First-principles data

When an O atom (in C2H7O3Si; bonded to H and Si; accepting an H bond from O, donating an H bond to O) of the adsorbed product of the step O-Si(nPr)(OMe)2* + H2O → O-Si(OH)(OMe)2* + C3H8 (earlier: Si(nPr)(OMe)3 binds at O-H and loses OMe as MeOH) on α-cristobalite SiO2(101) with 4.9 Q³ silanols/nm² (areal coverage of 0.61 per square nanometer) is calculated with r2SCAN+rVV10 (remark: the product may have lower forms), the O–H bond length is 0.97 angstrom, the O–Si bond length is 1.64 angstrom, the H-bond distance as acceptor, measured to the H on the donor O is 1.78 angstrom, the H···A contact length of the donated hydrogen bond (A = O) is 2.03 angstrom and the vertical distance above the highest heavy atom of the adsorbate-free surface is 1.2 angstrom.
We ran CCSD(T) with measured sublimation enthalpies on the reaction Rh(C2H4)2Cp(g) + 9 NH3(g) → Rh(s) + 9 HCN(g) + 31/2 H2(g) and found that its ΔH(298 K) of reaction is 14.28 eV.
We ran HISS on an O vacancy in amorphous In-Zn oxide (In:Zn = 1:3) (153-atom sample no. 1) (remark: a learned potential made the glass; not checked against measurements) and found that its activation energy for long-range migration out of the deepest trap site, charge +2 is 1.17 eV.
When acetylacetone (enol) adsorbed on amorphous HfO2 with 6.7 OH per nm² (coverage 0.84 per nm², intact) is calculated with rev-vdW-DF2//r2SCAN+rVV10 (remark: not checked against measurements; one small patch, and a learned potential made the glass), the energy of adsorption, negative when adsorption is favorable is -1.16 eV.
We ran r²SCAN on P substituting for Al at the Σ3 (111)[1-10] symmetric tilt grain boundary in CsCl-type NiAl (1.76 solute atoms per nm²) and found that its shortest P–Ni interatomic distance is 2.25 angstrom, its Q_Bader of solute P is -0.51 e and its grain boundary expansion relative to the clean boundary, measured along the boundary normal is 0.00 angstrom.
We ran r2SCAN+rVV10 on a 5-atom Pt cluster on TiN(111), with a full layer of O in the places of the next N (lowest flat-lying form) (remark: an idealized termination; the flat form isn't level) and found that its minimum Pt–Pt distance within the cluster is 2.49 angstrom, its d_min(O_surf) is 2.06 angstrom, its net Bader charge of the cluster is 0.57 e, its Hirshfeld net spin population N↑ − N↓ of the cluster is 0.4 Bohr magnetons and its binding energy of the cluster to the surface, relative to the free cluster in the same frozen geometry (positive if bound) is 2.48 eV.
When XeF2 adsorbed on amorphous Al2O3 with 7.2 F per nm² (coverage 0.90 per nm², reacted: split into Xe (unbound) and 2 × F (on Al), 2 Xe-F bonds opened) is calculated with r2SCAN+rVV10 (remark: not checked against measurements; one small patch, and a learned potential made the glass; the surface is metastable, as it has a lower form; other products may be lower), the energy change on reactive adsorption of the gas-phase molecule (negative if exothermic) is -3.10 eV.
When an isolated H⁰–Hf⁰ atom pair (Hf → H (at rest), vs. E_lab, classical scattering on the repulsive part of V(r), lowest state found) is calculated with scalar-relativistic r2SCAN (remark: not checked against measurements), the nuclear stopping cross section at 17807 eV is 233 eV Å², the nuclear stopping cross section at 53422 eV is 340 eV Å², the nuclear stopping cross section at 178073 eV is 441 eV Å² and the nuclear stopping cross section at 534220 eV is 490 eV Å².
When the reaction AlCpI* → AlI* + (Cp)* on Al-terminated θ-CuAl2(001) is calculated with harmonic transition-state theory on optB88-vdW//rev-vdW-DF2 (remark: the same calculation in rev-vdW-DF2 missed its lab check on barriers), the log10(k1/s⁻¹), forward step, T = 200 °C is 9.8, the log10(k1/s⁻¹), forward step, T = 300 °C is 9.9, the log10(k1/s⁻¹), forward step, T = 400 °C is 10.0 and the log10(k_rev/s⁻¹) at 300 °C, per site at unit coverages is 9.7.
When a free-standing brookite TiO2(001) slab with 6 cation layers (Miller indices referred to a 9.2 × 5.4 × 5.1 Å cell, 2 HF adsorbed per 50 Å² surface cell on each side) is calculated with r2SCAN+rVV10 (remark: not checked against measurements), the surface formation energy (mean of both faces, relative to the crystal and free HF at 0 K) is 0.2 J m-2 and the binding energy per adsorbed HF relative to the pristine film (negative for favorable binding) is -1.901 eV.
When the splitting of surface-bound NH into hydrogen and nitrogen adatoms on the (110) face of molybdenum already carrying 7.1 NH per square nanometer (slab cell with a surface area of 1.12 nm²) is calculated with RPBE//rev-vdW-DF2 (remark: the layer rearranges into a higher form than its reference, and a lower one may exist; the layer has a lower arrangement that the search missed; the search may have missed a lower arrangement of the layer), the forward barrier Ea,fwd, referenced to the adsorbed reactant is 1.23 eV.
We ran r2SCAN+rVV10 on a 5-layer WS2 slab with the stacking sequence AbA-CaC-AcA-CbC-BcB (stacking notation starts at the bottom, capitals mark anions) (remark: not checked against measurements) and found that its change in average atomic-site electrostatic potential from layer 1 to layer 2 (numbered from the bottom up) is 60.8 mV, its sheet density of electrons donated by layer 1 to layer 2 above is -1.72 ×10¹² cm⁻², its change in average atomic-site electrostatic potential from layer 2 to layer 3 (numbered from the bottom up) is 0.3 mV, its sheet density of electrons donated by layer 2 to layer 3 above is 0.00 ×10¹² cm⁻², its change in average atomic-site electrostatic potential from layer 3 to layer 4 (numbered from the bottom up) is -55.5 mV and its sheet density of electrons donated by layer 3 to layer 4 above is 1.70 ×10¹² cm⁻².
When the reaction PH2* → PH* + H* (decomposition of an adsorbed fragment; the group's H moves to a surface C atom that is bonded to its site) at two bonded surface atoms (Si-PH2 and bare C) on otherwise H-covered (11-20) surface of 4H-SiC (in-plane supercell area 1.07 nm²) is calculated with r2SCAN+rVV10 (remark: not checked against measurements), the reaction energy is -0.82 eV.
When an O atom (bonded to 4 In; 3.36 Å from the defect) at an O vacancy (charge +2; the missing O was bonded to 3 In; nearest metals In at 2.5 Å, In at 2.9 Å, In at 3.2 Å, In at 3.6 Å and In at 3.8 Å) in amorphous-phase In2O3 is calculated with LAK on r2SCAN geometries (remark: such values missed their lab check; a learned potential made the glass; includes a lasting rearrangement of the glass), the C_Q (e²qQ/h) of ¹⁷O is -2.43 MHz.
When the dissociative (e,2e) reaction of gas-phase TaH2F leading to neutral TaHF and the H⁺ ion is calculated with ωB97M-V//ωB97X-D3(BJ) (remark: not checked against measurements; a ground state's spin is unsure), the thermodynamic energy threshold E_thr at 0 K is 16.81 eV.
We ran CCSD(T)//ωB97X-D3(BJ) on the MnBr2⁻ + O dissociation channel of electron attachment to an isolated MnOBr2 molecule (remark: not checked against measurements; some of this molecule's thresholds have a large triples correction; spin-contaminated) and found that its thermodynamic energy threshold E_thr at 0 K is 0.96 eV.
When solid C9H27ClGe4 (SMILES [CH3][Ge]([CH3])([CH3])[Ge]([Cl])([Ge]([CH3])([CH3])[CH3])[Ge]([CH3])([CH3])[CH3]) (molecular crystal, space group Pa-3, 8 formula units per primitive cell, hypothetical packing copied from the Si analogue) is calculated with r2SCAN+rVV10//rev-vdW-DF2 (remark: the same calculation in rev-vdW-DF2 missed its lab check on differences between like compounds), the electronic energy change on sublimation (no vibrational terms) is 102.9 kJ mol⁻¹ and the molar enthalpy of sublimation at T = 298 K, taken as the electronic sublimation energy minus 2RT is 98.0 kJ mol⁻¹.
When free-standing puckered GeSe ML with Ga at one Ge site is calculated with HSE (remark: such sites, shapes and spins missed their lab check), the spin magnetic moment per supercell, charge state +1 is 0.0 Bohr magnetons, the shortest Ga–Se interatomic distance at charge +1 is 2.34 angstrom, the net atomic charge of Ga from Bader analysis, charge state +1 is 1.06 e, the spin magnetic moment per supercell, charge state 0 is 1 Bohr magnetons, the shortest Ga–Se interatomic distance at charge 0 is 2.49 angstrom and the net atomic charge of Ga from Bader analysis, charge state 0 is 0.79 e.
When Nb on In's site in zinc-blende InP (F-43m) (neutral, 2 unpaired electrons, 1e20 defects/cm³) is calculated with r2SCAN + T-matrix and Boltzmann transport (remark: this method missed its lab check; leaves out scattering by the defect's spin or reorientation), the lattice thermal conductivity at 300 K with a boundary scattering length of 20 nm is 4.29 W/m·K, the lattice thermal conductivity at 300 K with a boundary scattering length of 100 nm is 10.5 W/m·K and the lattice thermal conductivity at 300 K with a boundary scattering length of 1000 nm is 23.6 W/m·K.
When the transition state of the gas-phase silylation Rh(EtCp)(chd) + SiH4 → Rh(SiH3)(chd) + EtCpH (singlet path, step 1 of 2; EtCpH: 1-ethylcyclopentadiene, chd: 1,3-cyclohexadiene) is calculated with ωB97X-D3(BJ), the imaginary frequency ν‡ (absolute value) is 248 cm⁻¹, the d(Rh–H) of the additional bond between the reactants is 1.72 angstrom, the bond order (Mayer) of the additional Rh···H bonding interaction between the reactants is 0.32 and the net Hirshfeld charge on the first reactant moiety is 0.00 e.
We ran ωB97M-V/SMD//B3LYP-D4 with 12 explicit outer waters on C3H11N2(1+) (solvent: water) (singlet, protonated at amine N; ligand, in any protonation state: 1,3-diaminopropane) and found that its mean sum of IAO partial charges on the outer water molecules is 0.03 e.
When C15 Al2Sc ((110) single crystal, transport along [1-10], fully diffuse surface scattering (p = 0)) is calculated with r2SCAN + a Boltzmann size-effect model (remark: not checked against measurements; its bulk resistivity comes from a calculation that missed its lab check), the resistivity of a 5 nm wide square wire at 295 K is 41.9 micro-ohm cm, the resistivity of a 10 nm wide square wire at 295 K is 28.9 micro-ohm cm and the resistivity of a 20 nm wide square wire at 295 K is 22.2 micro-ohm cm.
We ran r2SCAN+rVV10 on a surface Si atom (bonded to 3 Si, and to Si of the adsorbate; 0.3 Å below the adsorbate-free surface's top heavy atom) beside reacted SiH3(NEt2) (split into SiH3 (on Si) and C4H10N (on Si)) on p(2×2) asymmetric-dimer reconstruction of clean Si(100) (areal coverage of 0.85 per square nanometer) (remark: other products may be lower) and found that its minimum bond distance r_min(Si–Si) is 2.36 angstrom, its largest bonded Si–Si distance is 2.42 angstrom and its Si–Si(adsorbate) bond length is 2.34 angstrom.
We ran r2SCAN-D4//ωB97X-D3(BJ) on the gas-phase dissociative ionization e⁻ + Al(C5Me5)Me → Al(C5Me5)⁺ + CH3 + 2 e⁻ (remark: not checked against measurements) and found that its thermodynamic energy threshold E_thr at 0 K is 7.95 eV.